ordered W0.5Mo0.5O2 (space group Cmmm), uniaxial strain ∥ [001]: -2.25%; r2SCAN; mean atomic volume 11 Å³ per atom